1. Sr2AsI, slab model of the (11-20) surface, film thickness ~9 Å, plane indexed on the ordered lattice, Sb replacing the outermost As atoms: rev-vdW-DF2 ionization potential (IP) 3.83 eV
2. (010)-oriented orthorhombic-I hafnium oxide surface (Pbca), 5.0 Å slab: DFT-PBEsol ionization potential (IP) 7.23 eV